First-principles data

compound	case	theory	remark	result
third intermediate in the aqueous cleavage of the Si-N bond of Si(NH2)3-NHSiH3 (a cluster model of silicon nitride) by acid hydrolysis with H3O⁺	3 further explicit waters, etchant at 1 mol/L, associative path; at this point: adduct	ωB97M-V/SMD//B3LYP-D4	-	Si-N Wiberg bond order (bond to the leaving group) 0.68; intrinsic atomic orbital charge on the central Si 1.72 e; intrinsic atomic orbital charge on the leaving N -1.19 e
the reaction AlH3Cl* → AlH3* + Cl* on Al-terminated Al3Ta(110)	-	rev-vdW-DF2	this method missed its lab check	activation barrier from the adsorbed reactant 0.12 eV
Si–N bond cleavage by H$_3$PO$_4$ together with H$_3$O⁺ in the silicon nitride cluster model Si(NH$_2$)$_2$F-NHSiH$_3$ in aqueous solution	1 M pre-complexed etchant, +3 explicit H2O, associative route	ωB97M-V/SMD//B3LYP-D4	this method missed its lab check; in ωB97M-V/SMD it lies below a neighboring minimum, so is no barrier from that side	Gibbs energy of the first transition state relative to the separated reactants (Si-O forms, 25 °C) -16.8 kJ/mol; Gibbs energy of the fifth transition state relative to the separated reactants (H transfer, 25 °C) -124.2 kJ/mol
monoclinic ZrO$_2$($\bar{1}$11) hydroxylated to 4.5 bridged OH groups/nm²	C atom (in C5HF6O2; bonded to H and 2 C) of reacted hexafluoroacetylacetone (enol) (split into C5HF6O2 (on Zr) and H (on O)), θ = 0.75 nm⁻²	HSE06 ΔSCF on r2SCAN+rVV10 geometries	not checked against measurements; other products may be lower	core-level C 1s binding-energy shift (relative to C bonded to H and 2 C in gaseous Hhfac) -1.70 eV
bare Rh(111) slab	Co atom (in C2CoNO3; bonded to N and 2 C, and to 3 Rh of the surface) of reacted Co(CO)3(NO) (split into C2CoNO3 (on Rh) and CO (on Rh)), θ = 1.01 nm⁻²	PBEsol ΔSCF on r2SCAN+rVV10 geometries	not checked against measurements; other products may be lower; less sure for a transition metal in a compound	core-level Co 2p3/2 binding-energy shift (relative to Co bonded to N and 3 C in gaseous Co(CO)3(NO), after adding the adsorbate-free surface's work function) -3.32 eV
a shorted capacitor of polar (Pca21) Hf0.5Zr0.5O2 (001) between Pt(111) electrodes	8 cation planes thick, ordered alloy, fcc Pt strained to fit the film, abrupt single-domain model, polarization counted from cubic fluorite	r2SCAN+rVV10	not checked against measurements; the electrode is strained by up to 5.7%; an electrode reconstructed	out-of-plane electric field in the film (negative if it opposes the polarization) 0.7 MV/cm
anatase (TiO$_2$)	$\mathrm{Al_{Ti}}$, charge +1, spin 1, about Cs symmetry, nucleus: O with 3 Ti at 1.91 to 2.02 Å, 2.71 Å from the atom with the most spin, mean of 2 alike	DD-PBE0 on HSE06 geometries	a lower, rearranged state exists	isotropic ¹⁷O hyperfine coupling a -5.38 MHz; axial ¹⁷O hyperfine coupling b (A∥ = a + 2b) -4.69 MHz; quadrupole coupling eQVzz/h of ¹⁷O 1.33 MHz; net spin on the atom (in its Voronoi cell) 0.061 electrons
Mo solute atom at the [0001]-tilt Σ7 (21$\bar{3}$0) symmetric GB in hexagonal close-packed Ru	A = 0.61 nm² per solute	GGA-PBEsol	only its sign in r2SCAN was checked against measurements; the host has moments that may be an artifact	Rice-Wang change in the work of separation per solute atom (negative if embrittling) (solute at its most stable site on either fracture surface) 0.03 eV
F/Ge(100), coverage 3.1 F nm⁻², adsorbed on the clean p(2×2) buckled-dimer reconstruction	removal of one surface atom as GeF(g), in-plane supercell area: 1.28 nm2	r2SCAN+rVV10	not checked against measurements; an upper bound	removal energy (at the easiest site found, with any ligands taken from the surface) 4.18 eV
pair of neutral K and In atoms in vacuum	in the lowest electronic state located	scalar-relativistic r2SCAN	-	energy of the next electron configuration found above the lowest (0.45 Å apart) 0.01 eV; energy of the next electron configuration found above the lowest (0.5 Å apart) 0.27 eV; energy of the next electron configuration found above the lowest (0.6 Å apart) 0.04 eV; energy of the next electron configuration found above the lowest (1.8 Å apart) 0.99 eV; energy of the next electron configuration found above the lowest (2 Å apart) 0.95 eV; energy of the next electron configuration found above the lowest (2.2 Å apart) 0.71 eV
amorphous In-Ga-Zn-O (In:Ga:Zn = 2:1:1)	H atom (of a hydroxyl; nearest O at 1.007 and 1.59 Å; its O has Zn at 2.10 Å (which has 4 O), In at 2.21 Å (5 O), In at 2.28 Å (5 O)) at interstitial H (charge +1; as a hydroxyl; nearest metals Ga at 2.5 Å, Zn at 2.6 Å, In at 2.7 Å, Zn at 2.8 Å and In at 3.0 Å)	r²SCAN	such values missed their lab check, which had only other elements; a learned potential made the glass; includes a lasting rearrangement of the glass	quadrupole coupling C_Q of ²H 0.177 MHz; field-gradient asymmetry η 0.11
gas-phase reaction GaH2(nPr) → GaH + C3H8	-	r2SCAN-D4//PBE0-D3(BJ)	not checked against measurements	reaction enthalpy at 298 K 58.3 kJ/mol